Calculated properties

InAlO₃ (R32, No. 155), R32 atomic arrangement with 12% mixed pairs by GGA-PBE → energy relative to the R32 order with 75% unlike pairs 8.060 meV/atom